Relaxed structures from a DFT study of a vacancy of C next to interstitial H in C (Fd-3m)

They can include metastable forms and reference structures, such as a clean host or a free molecule. Learned potentials proposed many of the starting structures, and made any amorphous part.

A periodic cell (C215H, charge +1), relaxed in HSE06:
216
Lattice="0 0 10.6793 0 -10.6793 0 10.6793 0 0" pbc="T T T"
C 0.446 -10.235 0.445
C 4.02 -10.214 0.449
C 2.222 -8.452 0.441
C 9.344 -8.457 0.447
C 0.443 -6.674 0.443
C 4.002 -6.671 0.432
C 7.545 -6.69 0.449
C 2.219 -4.889 0.44
C 5.783 -4.892 0.441
C 9.343 -4.895 0.446
C 0.446 -3.116 0.445
C 4.004 -3.112 0.443
C 7.565 -3.115 0.445
C 2.226 -1.333 0.446
C 5.788 -1.334 0.446
C 9.354 -1.344 0.448
C 7.59 -10.26 0.466
H 6.147 -8.816 0.81
C 3.114 -9.34 1.328
C 10.237 -9.347 1.337
C 1.332 -7.564 1.333
C 8.452 -7.579 1.337
C 3.096 -5.766 1.34
C 6.67 -5.783 1.328
C 10.232 -5.786 1.334
C 1.333 -4.002 1.335
C 4.894 -4.001 1.333
C 8.454 -4.007 1.334
C 3.117 -2.222 1.334
C 6.678 -2.227 1.337
C 10.24 -2.23 1.335
C 8.475 -0.465 1.34
C 1.337 -0.444 1.334
C 4.909 -0.442 1.337
C 6.757 -9.426 1.419
C 4.78 -7.45 1.404
C 2.228 -10.233 2.222
C 9.355 -10.242 2.231
C 0.446 -8.455 2.224
C 4.023 -8.463 2.201
C 2.221 -6.672 2.222
C 5.793 -6.692 2.201
C 9.342 -6.678 2.222
C 0.444 -4.895 2.224
C 4.003 -4.891 2.222
C 7.563 -4.898 2.222
C 2.225 -3.113 2.224
C 5.786 -3.115 2.224
C 9.347 -3.119 2.226
C 0.449 -1.337 2.226
C 4.008 -1.332 2.222
C 7.572 -1.346 2.231
C 5.808 -10.261 2.251
C 7.592 -8.478 2.251
C 8.476 -9.351 3.135
C 1.337 -9.345 3.113
C 4.91 -9.348 3.112
C 3.107 -7.553 3.119
C 6.678 -7.58 3.112
C 10.235 -7.567 3.115
C 1.331 -5.782 3.115
C 4.883 -5.777 3.119
C 8.453 -5.788 3.112
C 3.113 -4.001 3.115
C 6.675 -4.007 3.113
C 10.235 -4.007 3.115
C 1.337 -2.225 3.115
C 4.897 -2.225 3.115
C 8.459 -2.232 3.118
C 6.681 -0.466 3.135
C 3.119 -0.443 3.112
C 10.241 -0.449 3.118
C 0.449 -10.236 4.006
C 4.008 -10.233 4.001
C 7.572 -10.242 4.015
C 2.226 -8.457 4.002
C 5.788 -8.457 4.004
C 9.355 -8.459 4.014
C 0.444 -6.675 4.003
C 4.005 -6.675 4.002
C 7.563 -6.678 4.001
C 2.224 -4.894 4.003
C 5.788 -4.896 4.002
C 9.344 -4.897 4.003
C 0.446 -3.116 4.004
C 4.005 -3.114 4.003
C 7.567 -3.119 4.006
C 2.227 -1.334 4.003
C 5.789 -1.345 4.014
C 9.348 -1.338 4.007
C 3.117 -9.344 4.891
C 6.678 -9.348 4.896
C 10.24 -9.346 4.899
C 1.335 -7.563 4.893
C 4.896 -7.566 4.892
C 8.456 -7.567 4.894
C 3.112 -5.782 4.894
C 6.675 -5.787 4.891
C 10.234 -5.785 4.893
C 1.335 -4.004 4.894
C 4.893 -4.004 4.893
C 8.455 -4.007 4.894
C 3.116 -2.224 4.893
C 6.676 -2.23 4.899
C 10.236 -2.226 4.895
C 1.337 -0.446 4.894
C 4.897 -0.446 4.894
C 8.459 -0.449 4.901
C 2.225 -10.234 5.782
C 5.786 -10.235 5.784
C 9.347 -10.236 5.788
C 0.446 -8.456 5.784
C 4.004 -8.454 5.781
C 7.565 -8.455 5.784
C 2.224 -6.673 5.782
C 5.784 -6.674 5.781
C 9.344 -6.675 5.783
C 0.444 -4.895 5.783
C 4.004 -4.893 5.782
C 7.565 -4.895 5.782
C 2.225 -3.114 5.783
C 5.786 -3.116 5.784
C 9.345 -3.116 5.785
C 0.446 -1.335 5.785
C 4.005 -1.334 5.783
C 7.567 -1.337 5.788
C 1.333 -9.345 6.671
C 4.894 -9.344 6.671
C 8.454 -9.345 6.675
C 3.113 -7.563 6.67
C 6.674 -7.564 6.671
C 10.234 -7.563 6.673
C 1.334 -5.783 6.672
C 4.894 -5.783 6.67
C 8.456 -5.783 6.67
C 3.114 -4.003 6.672
C 6.675 -4.002 6.671
C 10.234 -4.004 6.673
C 1.335 -2.225 6.673
C 4.894 -2.224 6.673
C 8.455 -2.225 6.676
C 3.113 -0.446 6.67
C 6.675 -0.445 6.675
C 10.235 -0.446 6.676
C 0.444 -10.234 7.564
C 4.003 -10.233 7.56
C 7.563 -10.233 7.567
C 2.218 -8.451 7.557
C 5.783 -8.452 7.561
C 9.343 -8.457 7.564
C 0.443 -6.673 7.562
C 4.002 -6.672 7.559
C 7.563 -6.672 7.56
C 2.223 -4.893 7.562
C 5.782 -4.888 7.557
C 9.344 -4.894 7.563
C 0.444 -3.114 7.563
C 4.004 -3.113 7.562
C 7.565 -3.113 7.564
C 2.224 -1.334 7.563
C 5.787 -1.333 7.564
C 9.344 -1.334 7.566
C 3.097 -9.348 8.435
C 4.892 -7.562 8.443
C 8.458 -7.556 8.447
C 6.678 -5.766 8.435
C 4.887 -0.448 8.447
C 6.67 -9.339 8.452
C 10.232 -9.344 8.455
C 1.331 -7.563 8.451
C 3.113 -5.783 8.451
C 10.234 -5.783 8.451
C 1.334 -4.003 8.452
C 4.894 -4.001 8.451
C 8.456 -4.001 8.452
C 3.113 -2.224 8.451
C 6.675 -2.222 8.455
C 10.234 -2.224 8.454
C 1.332 -0.446 8.452
C 8.453 -0.443 8.457
C 2.222 -10.233 9.341
C 9.341 -10.233 9.347
C 0.443 -8.454 9.343
C 3.998 -8.446 9.335
C 2.221 -6.672 9.341
C 5.776 -6.668 9.336
C 9.343 -6.675 9.343
C 0.443 -4.893 9.342
C 4.002 -4.891 9.341
C 7.563 -4.891 9.341
C 2.224 -3.113 9.342
C 5.784 -3.112 9.343
C 9.344 -3.114 9.344
C 0.444 -1.334 9.344
C 4.005 -1.333 9.343
C 7.563 -1.332 9.347
C 5.791 -10.214 9.358
C 7.544 -8.46 9.358
C 4.789 -9.402 10.128
C 6.733 -7.458 10.127
C 1.332 -9.344 10.232
C 8.451 -9.347 10.248
C 3.104 -7.563 10.23
C 10.232 -7.566 10.234
C 1.331 -5.783 10.232
C 4.893 -5.774 10.23
C 8.458 -5.778 10.225
C 3.113 -4.001 10.232
C 6.674 -4.001 10.232
C 10.234 -4.004 10.232
C 1.335 -2.224 10.232
C 4.896 -2.223 10.234
C 8.456 -2.225 10.236
C 3.109 -0.449 10.225
C 6.677 -0.441 10.248
C 10.235 -0.446 10.236
